{"formula": "Janus monolayer SnGeS₂ of SnS type with Ge–S in the top sublayer and Sn–S in the bottom sublayer", "case": "fixed-lattice homogeneous switching, at the TS", "xc": "r²SCAN+rVV10", "remark": "not checked against measurements", "shortest Sn-S distance (Sn with 5 neighbors) [Å]": 2.53, "longest Sn-S distance (Sn with 5 neighbors) [Å]": 3.24, "shortest Ge-S distance (Ge with 5 neighbors) [Å]": 2.33, "longest Ge-S distance (Ge with 5 neighbors) [Å]": 3.27}